Computed values

1. otherwise clean Si(001)-2×1, with one Sb atom just under the site, reaction Cl* + H* → HCl(g) (recombinative desorption) at neighbouring atoms of two dimers in one row (Si-Cl and Si-H), 2.36 nm² cell: r2SCAN+rVV10 (remark: this method missed its lab check on barriers; the saddle may be that of another motion) activation energy 2.58 eV, reverse barrier height with respect to the products in their adsorbed state 0.07 eV, max(Ej − Ei) over all states i and later states j of the reaction path, including the desorbed state 2.92 eV
2. α-cristobalite SiO2(101) surface with a single-silanol density of 4.9 nm⁻², reaction O-SiMe3* + O3 → O-SiMe2(CH2-OOOH)* (oxidant's insertion; following O-H* + SiMe3(NMe2) → O-SiMe3* + HNMe2; the grafted Si is bonded to one O of the surface), lateral cell area of 1.63 nm²: rev-vdW-DF2//r2SCAN+rVV10 (remark: not checked against measurements; a spin crossing wasn't calculated; one determinant describes ozone poorly) barrier height referenced to the adsorbed state 0.77 eV, transition-state energy relative to the separated reactants 0.50 eV, energy barrier of the reverse step 2.27 eV, maximum uphill energy along the reaction pathway, from any state to any later one 0.82 eV
3. hydroxylated m-HfO2(001), OH_br density = 7.6 nm⁻² (br = bridging), reaction O-H* + AlMe2Cl → O-AlMeCl* + CH4 (first ligand exchange), lateral cell area of 1.06 nm²: r2SCAN+rVV10 (remark: this method missed its lab check on barriers) barrier height referenced to the adsorbed state 0.42 eV, transition-state energy relative to the separated reactants -1.86 eV, reverse barrier height with respect to the products in their adsorbed state 2.32 eV
4. clean SrO-terminated (001) surface of tetragonal SrTiO3, etch step CH2F2(g) → CH2F (on 1 O and 1 Sr) + F (on 2 Sr) (CH2F2 breaking its C-F bond), A = 1.21 nm² per surface cell: rev-vdW-DF2//r2SCAN+rVV10 (remark: not checked against measurements) E(TS) − E(adsorbed state) 1.74 eV, transition-state energy relative to the separated reactants 1.27 eV, Eb,rev 3.54 eV
5. GaP (001) (2x4 mixed-dimer reconstruction, otherwise clean), reaction H* + H* → H2(g) (recombinative desorption) at the two atoms of one dimer (Ga-H and P-H), lateral cell area of 2.36 nm²: r2SCAN+rVV10 (remark: this method missed its lab check on barriers; a higher saddle may lie on the way; the surface rearranged as it relaxed) activation energy 1.38 eV, reverse barrier height with respect to the products in their adsorbed state 0.86 eV
6. hydrogen-terminated Si(001)-2×1 surface, in-plane strain +3.0% (positive = tensile), reaction H* + H* → H2(g) (recombinative desorption) at neighbouring atoms of two dimers in one row (Si-H and Si-H), lateral cell area of 2.51 nm²: r2SCAN+rVV10 (remark: this method missed its lab check on barriers) activation energy 2.35 eV, reverse barrier height with respect to the products in their adsorbed state 0.13 eV, max(Ej − Ei) over all states i and later states j of the reaction path, including the desorbed state 2.35 eV
7. otherwise clean Si0.75Ge0.25(001)-(2×1) strained to the Si lattice constant (−1.0%), reaction H* + H* → H2(g) (recombinative desorption) at neighbouring atoms of two dimers in one row (Si-H and Si-H), lateral cell area of 2.36 nm²: r2SCAN+rVV10 (remark: this method missed its lab check on barriers; one random arrangement of the alloy) activation energy 1.97 eV, reverse barrier height with respect to the products in their adsorbed state 0.26 eV
8. β-Si3N4 (0001) slab with 6.0 surface NH2 and 6.0 surface NH per square nanometer, etch step (*N)2(*NH)Si(NH2) + HF(g) + HF(g) → (*N)2(*NH)SiF + HF(g) + NH3(g) (HF replacing NH2, with a second HF as the proton's relay), A = 1.50 nm² per surface cell: RPBE//r2SCAN+rVV10 (remark: r2SCAN+rVV10 missed its lab check on barriers; a higher saddle may lie on the way; the saddle covers only a later part of the step) activation barrier from an intermediate 1.32 eV, transition-state energy relative to the separated reactants 0.34 eV
9. otherwise H-covered 4H-SiC(0001) with bilayer steps, reaction SiCl4(g) → SiCl3* + Cl* (dissociative adsorption; SiCl3 goes to the C atom and Cl to the Si atom) at an atom of a step's edge and the lower terrace's nearest (bare C and bare Si), 2.62 nm² cell: HSE06-D3(BJ)//r2SCAN+rVV10 (remark: r2SCAN+rVV10 missed its lab check on barriers) barrier height referenced to the adsorbed state -0.08 eV, transition-state energy relative to the separated reactants -0.61 eV, energy barrier of the reverse step 2.22 eV, maximum uphill energy along the reaction pathway, from any state to any later one 0.00 eV
10. fivefold-coordinated site on ScF3(100), ligand transfer F* + HCl → Cl* + HF, which hands Cl to a top Sc atom (originally bonded to 5 F), A = 1.62 nm² per surface cell: RPBE//r2SCAN+rVV10 (remark: r2SCAN+rVV10 missed its lab check on barriers; a barrierless path may exist; a higher saddle may lie on the way; a lower path may exist; the saddle covers only a later part of the step; the saddle may be that of another motion) ETS − EIS 0.73 eV, transition-state energy relative to the separated reactants 0.38 eV, largest cumulative energy rise from any state to a later one on the reaction and desorption pathway 0.73 eV
11. H-free amorphous silicon oxycarbide with 9 at.% C (Si42C10O64 model), reaction Si-C + NH3 → Si-NH2 + H-C of one molecule with one Si-C bond, one typical bond, r(Si–C) = 1.89 Å, CN(attacked Si) = 3 O + 1 C, CN(leaving C) = 4 Si, θ at C = 107°, 114°, 117° relative to the bond: rev-vdW-DF2 on r2SCAN+rVV10 geometries (remark: barely checked against measurements; the glass is a bond-switching model; other bonds change too; probably about 0.2 eV too low, to judge by coupled cluster on molecules; includes the molecule's move from another atom, where it may react more easily) reaction barrier measured from the molecule's most stable state beside the bond 2.80 eV
12. OH-terminated wz-CoO(0001), 5.7 bridge-bonded OH per nm², a model for cobalt's native oxide, reaction C2H3O2* + H2 → AcOH + H* at a full inhibitor layer of acetic acid (bound by AcOH + OH* → C2H3O2* + H2O; 5.7 per nm²), slab cell with a surface area of 1.40 nm²: optB88-vdW//r2SCAN+rVV10 (remark: r2SCAN+rVV10 missed its lab check on layers' densities and losses; a higher saddle may lie on the way; the saddle may be that of another motion; the top comes before the co-reactant splits; this method nearly closes the oxide's gap) surface reaction barrier starting from the adsorbed state 0.93 eV, transition-state energy relative to the separated reactants 0.82 eV
13. hydrogen-passivated Si0.5Ge0.5(100)-2×1 surface with a single H bonded to every dimer atom, etch step (*GeH)(*Si)2SiH + HF(g) → (*Si)2SiHF + *GeH2 (HF breaking the Si-Ge dimer bond), Si site with initial bond lengths Si–H 1.49 Å, Si–Si 2.35 and 2.36 Å, Si–Ge 2.46 Å, cleavage of the 2.46 Å bond, 1.22 nm² surface cell: HSE06-D3(BJ)//r2SCAN+rVV10 (remark: r2SCAN+rVV10 missed its lab check on barriers; one random arrangement of the alloy) E_act (adsorbed reactants → TS) 1.48 eV, transition-state energy relative to the separated reactants 1.34 eV, Ea (reverse) 2.36 eV
14. otherwise clean GaN(10-10), with one Al atom in the nearest like top site that isn't bonded to the site, reaction H* + H* → H2(g) (recombinative desorption) at two bonded surface atoms (Ga-H and N-H), 1.32 nm² cell: rev-vdW-DF2//r2SCAN+rVV10 (remark: r2SCAN+rVV10 missed its lab check on barriers) activation energy 2.40 eV, reverse barrier height with respect to the products in their adsorbed state 0.75 eV
15. vitreous HfSiO4, reaction Si-O + H2O → Si-OH + H-O of one molecule with one Si-O bond, one representative site, d(Si–O) = 1.62 Å, ∠Si–O–Si = 140°, attacked Si bound to 4 O, leaving O to 2 Si: r2SCAN on r2SCAN+rVV10 geometries (remark: barely checked against measurements; a learned potential made the glass; other bonds change too; probably about 0.2 eV too low, to judge by coupled cluster on molecules; the search is unsure in glasses with a metal; the highest of 2 saddles; includes the molecule's move from another atom, where it may react more easily) reaction barrier measured from the molecule's most stable state beside the bond 2.74 eV
16. amorphous Zn2SiO4, reaction Si-O + HF → Si-F + H-O of one molecule with one Si-O bond, at one 1.63 Å bond picked as typical, with the attacked Si bonded to 4 O, and the leaving O to 1 Si and 2 Zn at angles of 122° and 129° to the bond: r2SCAN+rVV10 (remark: barely checked against measurements; a learned potential made the glass; other bonds change too; probably about 0.2 eV too low, to judge by coupled cluster on molecules; the search is unsure in glasses with a metal; the molecule is no longer intact at the start; a higher saddle may lie on the way) reaction barrier measured from the molecule's most stable state beside the bond 0.10 eV
17. clean germanium-terminated silicon (001) surface, 2×1, reaction C (second layer) + Ge (top layer) → C (top layer) + Ge (second layer) (direct exchange between the top two layers; the two bonded atoms swap places directly, with no adatom or vacancy to help), lateral cell area of 2.36 nm²: r2SCAN+rVV10 (remark: not checked against measurements) activation energy 2.48 eV, energy barrier of the reverse step 2.36 eV
18. hydroxylated hexagonal La2O3(0001) (10.0 OH nm⁻²), reaction O-HfCl3* + H2O → O-HfCl2(OH)* + HCl (co-reactant's ligand exchange; following O-H* + HfCl4 → O-HfCl3* + HCl; the grafted Hf is bonded to one O and two OH of the surface), lateral cell area of 1.20 nm²: HSE06-D3(BJ)//r2SCAN+rVV10 (remark: r2SCAN+rVV10 missed its lab check on barriers; a higher saddle may lie on the way; a lower path may exist; the barrier may be largely the molecule's release from another site) barrier height referenced to the adsorbed state 1.68 eV, transition-state energy relative to the separated reactants 0.75 eV, reverse reaction barrier measured from an intermediate 1.28 eV
19. amorphous Si2N2O with NH2, OH and NH surface densities of 1.7, 3.4 and 3.4 nm⁻², respectively, etch step (*NH)2(*O)SiF + HF(g) + H2O(g) → (*NH)2SiF2 + *OH + H2O(g) (HF breaking the Si-O back bond, with H2O as the proton's relay), starting coordination of the Si site: 1 F at 1.59 Å + 1 O at 1.64 Å + 2 N at 1.69, 1.71 Å, scissile bond 1.64 Å, A_cell = 1.18 nm²: rev-vdW-DF2//r2SCAN+rVV10 (remark: r2SCAN+rVV10 missed its lab check on barriers; a lower path may exist; its edge-sharing tetrahedra may be unusually reactive; one patch of a glass that a learned potential made; one site of one small amorphous model; the surface is metastable, as it has a lower form) E_act (adsorbed reactants → TS) 1.83 eV, transition-state energy relative to the separated reactants 0.67 eV, energy barrier for the back reaction from the adsorbed product complex 1.92 eV
20. H-covered Ge(111) surface, apart from the reacting sites, reaction CH3* + H* → CH4(g) (recombinative desorption) at two neighbouring top atoms (Ge-CH3 and Ge-H), lateral cell area of 1.25 nm²: rev-vdW-DF2//r2SCAN+rVV10 (remark: r2SCAN+rVV10 missed its lab check on barriers) activation energy 2.30 eV, reverse barrier height with respect to the products in their adsorbed state 1.57 eV
21. Mo(110) with a terrace F density of 3.6 per nm², etch step *MoF + *F → MoF2(g) (the Mo is an adatom, and takes F from the terrace), A = 1.12 nm² per surface cell: RPBE//r2SCAN+rVV10 (remark: not checked against measurements; a higher saddle may lie on the way) activation energy 0.85 eV, energy barrier of the back reaction from the adsorbed products 0.56 eV
22. bare W(110) surface, reaction BuCHCH2 → C6H11* + H* (by C-H scission; BuCHCH2 = 1-hexene), slab cell with a surface area of 1.13 nm²: optB88-vdW//r2SCAN+rVV10 (remark: r2SCAN+rVV10 missed its lab check on barriers) surface reaction barrier starting from the adsorbed state 0.35 eV, transition-state energy relative to the separated reactants -1.61 eV
23. vitreous AlN, reaction Al-N + NH3 → Al-NH2 + H-N of one molecule with one Al-N bond, for one 1.86 Å bond chosen for a low-energy transition state, attacked Al bonded to 4 N, leaving N bonded to 4 Al at 86°, 107° and 162° to that bond: r2SCAN+rVV10 (remark: barely checked against measurements; a learned potential made the glass; other bonds change too; probably about 0.2 eV too low, to judge by coupled cluster on molecules; the search is unsure in glasses with a metal; includes the molecule's move from another atom, where it may react more easily; next to no barrier is left with zero-point energy; the attacked bond doesn't fully break) reaction barrier measured from the molecule's most stable state beside the bond 0.11 eV
24. clean (100) surface of TiN, reaction ethanedithiol → C2H5S2* + H* (by S-H scission, with the H going to the surface's N; ethanedithiol = 1,2-ethanedithiol), slab cell with a surface area of 1.16 nm²: optB88-vdW//r2SCAN+rVV10 (remark: r2SCAN+rVV10 missed its lab check on barriers; its electronic state is in doubt) surface reaction barrier starting from the adsorbed state 0.23 eV
25. bare amorphous InGaZnO4, reaction Ta(NMe2)5 → Ta(NMe2)4* + NMe2* (dissociative adsorption), 1.16 nm² cell: RPBE//r2SCAN+rVV10 (remark: r2SCAN+rVV10 missed its lab check on barriers; one patch of a glass that a learned potential made; other bonds change too) barrier height referenced to the adsorbed state 0.74 eV, transition-state energy relative to the separated reactants 0.86 eV, energy barrier of the reverse step 1.59 eV, maximum uphill energy along the reaction pathway, from any state to any later one 0.86 eV
26. model native oxide of Cu: Cu2O(100), bridging OH coverage 5.6 per nm², reaction C3H9OSi* + H* → C3H10OSi at a full inhibitor layer of (dimethylamino)trimethylsilane (bound by SiMe3(NMe2) + H* → SiC3H9* + C2H7N; 2.8 per nm²), slab cell with a surface area of 1.43 nm²: rev-vdW-DF2//r2SCAN+rVV10 (remark: r2SCAN+rVV10 missed its lab check on layers' densities and losses; a lower path may exist; an unconfirmed saddle) activation barrier 1.85 eV
27. fluorinated monoclinic ZrO2(-111), with 18.0 F per nm², etch step *ZrF4 + *O + HF(g) + HF(g) → *ZrF4-F + *O-H + HF(g) (HF splitting its H-F bond over ZrF4 and O, with a second HF as the proton's relay), at a site with one Zr that starts bonded to O at 1.97, O at 1.99, O at 2.24, F at 2.02, F at 2.07, F at 2.16 and F at 2.36 Å, 1.33 nm² cell: RPBE//r2SCAN+rVV10 (remark: not checked against measurements; the surface is metastable, as it has a lower form) E_act (adsorbed reactants → TS) 1.43 eV, transition-state energy relative to the separated reactants 1.22 eV, energy barrier for the back reaction from the adsorbed product complex 0.05 eV, max(E_later − E_earlier) over all pairs of states on the reaction pathway, desorption included 1.49 eV
28. clean (110) surface of GaAs, reaction SiMe3(NMe2) → SiMe3* + NMe2* (dissociative adsorption), lateral cell area of 1.35 nm²: RPBE//r2SCAN+rVV10 (remark: r2SCAN+rVV10 missed its lab check on barriers) barrier height referenced to the adsorbed state 1.31 eV, transition-state energy relative to the separated reactants 1.80 eV, energy barrier of the reverse step 0.91 eV, maximum uphill energy along the reaction pathway, from any state to any later one 1.80 eV
29. anatase TiO2(001) with a terminal hydroxyl coverage of 4.7 OH/nm², reaction O-H* + O-TiCl3* → (O)2TiCl2* + HCl (later ligand exchange; following O-H* + TiCl4 → O-TiCl3* + HCl; the grafted Ti is bonded to one O and one OH of the surface), lateral cell area of 1.28 nm²: rev-vdW-DF2//r2SCAN+rVV10 (remark: r2SCAN+rVV10 missed its lab check on barriers) activation energy 0.38 eV, reverse barrier height with respect to the products in their adsorbed state 0.34 eV, max(Ej − Ei) over all states i and later states j of the reaction path, including the desorbed state 0.38 eV